Ta$_{2}$Mo$_{4}$BC$_{3}$ (Amm2, No. 38)
functional: rSCAN
remark: doubtful: it includes the strain energy of another functional's geometry
energy of mixing from TaMo2B2 and TaMo2C2 in the P4/mbm structure: 27.43 meV/atom

TaMo2BC (Pmc21)
functional: DFT-r2SCAN
remark: doubtful: the cell and its end members may not have kept one structure
energy of mixing from TaMo2B2 and TaMo2C2 in the P4/mbm structure: 56.79 meV/atom